Calculations on AlN with dual cation substitution by Ca (16.7%) and Hf (16.7%) in the layered-hexagonal (h-BN-type) phase, layers held planar (epitaxial constraint: wurtzite-phase (0001), biaxial strain +3%, single quasirandom configuration, Al₃₂Ca₈Hf₈N₄₈) with LDA (remark: not checked against measurements) yield an energy relative to the wz film of 107.5 meV per formula unit.
With r²SCAN+rVV10, we obtain for an O atom (in C12H28HfO4; bonded to C and Hf, and to Si of the surface) of reacted Hf(OiPr)4 (split into C9H21HfO3 (on O) and C3H7O (on Si)) on amorphous SiO₂ surface with Si-CH₃ species at an areal density of 4.1 nm⁻² (θ = 0.34 nm⁻²) (remark: one small patch, and a learned potential made the glass; other products may be lower) a bond distance R(O–C) of 1.47 angstrom, a bond distance R(O–Hf) of 2.54 angstrom, an interatomic distance of the O-Si bond (adsorbate to substrate) of 1.67 angstrom and a height z (z = 0 at the top heavy atom of the adsorbate-free surface) of 0.3 angstrom.
Calculations on an In atom (bonded to 6 O at 2.16 to 2.21 Å) in amorphous oxide of In and Zn in the atomic ratio 1:1 (defect-free quenched configuration #6) with r2SCAN (remark: such values missed their lab check, which had only other elements; a learned potential made the glass) yield a C_Q (e²qQ/h) of ¹¹⁵In of 175 MHz and a η (EFG) of 0.23.
With r2SCAN, we obtain for the N_O defect in bixbyite In₂O₃ (Ia-3) (total spin moment of 2 μB in the +3 charge state and 1 μB in the +2 charge state) (remark: such values missed their lab check) a lattice relaxation energy in charge state +3, starting from the relaxed structure of charge state +2 of 1.01 eV, a Huang–Rhys S of the final charge state +3 after a vertical transition at the geometry of charge state +2 of 34, an effective phonon energy ħΩ in charge state +3, along the +3/+2 configuration coordinate of 26 meV and an effective phonon energy ħΩ in charge state +2, along the +3/+2 configuration coordinate of 27 meV.